DFT results

Calculations on the process ZnCl(OSiH₃)(g) + e⁻ → ZnCl(g) + SiH₃O⁺(g, rearranged) + 2e⁻ with B2GP-PLYP-D3(BJ)//ωB97X-D3(BJ) (remark: not checked against measurements) yield a thermochemical threshold E_th(0 K) of 10.55 eV.
With CCSD(T)//ωB97X-D3(BJ), we obtain for I atom elimination from CH₂I₂ upon gas-phase electron capture to leave the CH₂I⁻ anion (remark: not checked against measurements) a thermochemical threshold E_th(0 K) of 0.98 eV.
With r²SCAN-D4/SMD//B3LYP-D4, we obtain for Al–O bond cleavage in Al(OH)₂(H₂O)-OAl(OH)₂(H₂O) (a cluster model of Al₂O₃) by HBr in aqueous solution (3 further explicit waters, etchant at 1 mol/L, its parts already together, direct path with no adduct) (remark: this method missed its lab check; includes the metal's uptake of water; the metal may hold too few waters; forms with a further bridge, which can be much lower, were left out) a Gibbs energy change ΔG for forming the prereaction complex from the separated reactants at 25 °C of -36.9 kJ mol⁻¹, a free-energy barrier from the separated reactants for Al–Br bond formation and Al–O bond cleavage at 25 °C of 15.6 kJ mol⁻¹ and a ΔG of the product complex vs. separated reactants (25 °C) of -2.5 kJ mol⁻¹.
Calculations on randomly distributed substitutional Hf on Al sites in Al₃Hf (space group No. 139) (D022 structure, 6.2 per 100 lattice sites, or 8% of the Al sites, atoms at rest, averaged over directions) with PBEsol + Kubo-Greenwood (remark: not checked against measurements; spin-orbit coupling, which is left out, would probably raise it) yield a residual electrical resistivity of 143 uOhm cm and a residual resistivity per unit defect concentration of 23 μΩ cm per % of sites.
With HSE06-D3(BJ)//r²SCAN+rVV10, we obtain for the etch step (*Si)(*SiH)SiF2 + F(g) → (*SiH)SiF3 + *Si• (F• breaking the Si-Si back bond; once the site has reacted with 1 HF) on Si(110), with one H on each top Si atom (1.25 nm² cell) (remark: not checked against measurements) a product energy with respect to the separated reactants of -4.39 eV.
Calculations on the reaction cyclo[CH2CH2CH2CHCHCH]* → chd* + H* on Al-terminated γ-TiAl(110) (chd: 1,3-cyclohexadiene) with harmonic transition-state theory on optB88-vdW//rev-vdW-DF2 (remark: the same calculation in rev-vdW-DF2 missed its lab check on barriers) yield a log10 of the forward rate coefficient in s⁻¹ at 200 °C of 3.4, a log10 of the forward rate coefficient in s⁻¹ at 300 °C of 5.1, a log10 of the forward rate coefficient in s⁻¹ at 400 °C of 6.3 and a log₁₀(k_−1/s⁻¹), reverse step, per site with θ = 1 for each reacting adsorbate, T = 300 °C of 5.1.
With CCSD(T)//ωB97X-D3(BJ), we obtain for the gas-phase ion-pair formation e⁻ + ReO3Cl → ReO3⁺ + Cl⁻ + e⁻ (remark: not checked against measurements; some of this molecule's thresholds have a large triples correction) a thermochemical threshold E_th(0 K) of 11.03 eV.
With harmonic transition-state theory on RPBE//rev-vdW-DF2, we obtain for the reaction CH2NCHC(CH2)O* + O* → CH2C(O)CHNCH* + OH* on Cu(111) a 200 °C forward rate constant per site at unit coverages, log10(k/s⁻¹) of 2.7, a 300 °C forward rate constant per site at unit coverages, log10(k/s⁻¹) of 4.5, a 400 °C forward rate constant per site at unit coverages, log10(k/s⁻¹) of 5.8 and a log₁₀(k_−1/s⁻¹), reverse step, per site with θ = 1 for each reacting adsorbate, T = 300 °C of 4.8.
With RPBE on rescaled PBEsol geometries, we obtain for a free-standing 1.72 nm diameter [110] nanowire of Pt (space group Fm-3m) (43 atoms per repeat, 300 K, current along the wire) (remark: not checked against measurements; the k-mesh may miscount a channel) a ballistic Landauer conductance at μ − E_F = -0.2 eV of 40.6 G₀, a ballistic Landauer conductance at μ − E_F = -0.1 eV of 42.6 G₀, a ballistic Landauer conductance at μ − E_F = +0.1 eV of 39.4 G₀ and a ballistic Landauer conductance at μ − E_F = +0.2 eV of 32.6 G₀.
Calculations on the gas-phase dissociative ionization e⁻ + AsCl2(NHtBu) → AsCl2⁺ + NHtBu + 2 e⁻ with B2GP-PLYP-D3(BJ)//ωB97X-D3(BJ) (remark: not checked against measurements) yield a thermochemical threshold E_th(0 K) of 11.46 eV.
With r²SCAN+rVV10, we obtain for a single Ru adatom on the Ta_0.75Ga_0.25 top layer of Ta(110) (remark: the added element's arrangement is assumed) a nearest-neighbor Ta distance at the lowest-energy site of 2.43 Å, a h_ad at the global-minimum site (zero at the clean surface's outermost atom) of 1.27 Å, a q_Bader at the most stable adsorption site of -0.99 e and an adatom local spin magnetic moment, magnitude, by Hirshfeld analysis at the energetically most favourable site of 0.00 μ_B.
With LDA, we obtain for perovskite (SrTiO₃)_4 containing 1 Ti-site Zn and 2 Sr-site La (lowest arrangement found, stress-free, space group P1, pseudocubic axes a ≤ b ≤ c) (remark: not checked against measurements) a lattice parameter a of 3.871 Å, a unit cell parameter b of 3.877 Å, a unit cell parameter c of 3.880 Å, a V/Z of 58.23 Å3, an average bond angle at anions shared by neighboring octahedra of 160.5 deg and a max(abs(α − 90°), abs(β − 90°), abs(γ − 90°)) of 0.2 deg.